DFT-PBEsol run on trirutile magnesium ditantalate(100) slab, film 9.5 angstroms in thickness finished: ionization potential = 8.1 eV
DFT-r2SCAN run on Cu4SnP10 [R3m], neutral P vacancy (site 4 of 4), 30-atom cell finished: avg. 1NN radial relaxation around the defect (+ outward, − inward) = -0.030 Å, maximum atomic displacement in the host lattice = 0.426 Å
WC run on rock-salt zirconium(IV) carbide(001) slab [Fm-3m, #225], film 7.1 angstroms in thickness (remark: doubtful: it includes the strain energy of another functional's geometry) finished: surface energy per unit area = 1.9 J/m2; vs experimental value: ZrC (Fm-3m): mean surface energy = 0.9 J/m²
DFT-PBEsol run on InGaAlAs3 [P3m1], (11-20) surface, 6.2 Å film finished: calculated band gap Eg = 0.3 eV
DFT (LDA) run on Ru2Cl3Br3 [Amm2], neutral Cl vacancy (site 1 of 2), 32-atom cell (remark: doubtful: the average over energy may be far from the value at the Fermi level itself, and can even change the other way) finished: average DOS within approximately ±0.4 eV of the Fermi level = 0.710 states/eV per atom
DFT-HSE06 run on ordered Hf0.5Zr0.25Ti0.25Cl4 [P1, #1] (remark: doubtful: it includes the strain energy of another functional's geometry) finished: ΔE_mix vs. P-1 HfZrCl8 and P-1 HfTiCl8 = 0.500 meV atom⁻¹
PET-OMat-S (machine-learned potential) run on CuCo2 [I4/mmm, #139] finished: bulk elastic modulus = 172 GPa
DFT-PBE run on CuCrS2 [R3m], (11-20) surface, 3.5 Å film finished: maximum site-projected spin moment = 2.744 μ_B
DFT-r2SCAN run on Ru2WNb2Ta [P4mm, #99], Bi at the Ta position, 1 of 4 replaced finished: cell parameter a = 3.207 Å, lattice constant c = 9.563 Å, mean dopant-site bond length (CN = 8) = 2.839 Å, relative change in volume per atom = 1.368 %
MACE-MPA-0+D3(BJ) (machine-learned potential) run on ordered InTe0.25Se0.25S0.5 [P3m1, #156], neutral Te vacancy, 32 atoms per supercell, pure elements as reference finished: formation energy E_f = 1.3 eV
DFT-PBEsol run on Al6P2AsSb3 [Pmm2], Cd substituting for Al (site 5 of 6), 1 in 24 (remark: doubtful) finished: total magnetization of the cell = 0.091 μ_B, maximum site-projected spin moment = 0.007 μ_B
SevenNet-l3i5 (machine-learned potential) run on Sn2S3Te [R-3m], neutral Te vacancy, 24-atom cell, from the pure elements finished: formation energy E_f = 0.3 eV
PBE+D3(BJ) run on Ti2Te2P [R-3m, #166] finished: V/N = 21 Å³/atom
DFT-PBEsol run on AuInSn2 [P4/mmm] (remark: doubtful) finished: mean carrier speed at the Fermi energy = 8.678 10⁵ m/s
DFT-PBEsol run on η-Hf3N2(11-20) slab, film 8.0 angstroms in thickness finished: surface energy per unit area = 2.7 J/m2
DFT-PBEsol run on Al3CoTi2 [Pmm2, #25], Ga at the Al position (site 5 of 6), 16.7% Ga substitution finished: cell parameter a = 3.794 Å, b-axis lattice constant = 3.895 Å, lattice constant c = 11.64 Å, mean dopant-site bond length (CN = 12) = 2.685 Å, relative change in volume per atom = -0.667 %